Computed values

transition-state theory on r2SCAN+rVV10 gives the reaction F* + MoCl5 → Cl* + MoFCl4 on a-SiO<sub>2</sub> (F coverage: 4.1 nm⁻²) (10 Pa gas pressure, 1.45 nm² cell) (remark: this method missed its lab check on sticking probabilities; one patch of a glass that a learned potential made; the slab has a lower form) a lg(r<sub>net</sub> / s⁻¹) per site, competing pathways excluded, T = 150 °C of -7.7, a lg(r<sub>net</sub> / s⁻¹) per site, competing pathways excluded, T = 250 °C of -6.5, a lg(r<sub>net</sub> / s⁻¹) per site, competing pathways excluded, T = 350 °C of -5.7 and a lg(r<sub>net</sub> / s⁻¹) per site, competing pathways excluded, T = 450 °C of -5.0.